Computed values

Within PBE, orthorhombic O4RuTa [Cmmm] (remark: doubtful: it includes the strain energy of another functional's geometry) is found to have a formation energy of -1.87 eV per atom.

Within LDA, Ni8Ge3Si5 [Pm] (remark: doubtful: it includes the strain energy of another functional's geometry) is found to have a formation energy of -0.44 eV per atom.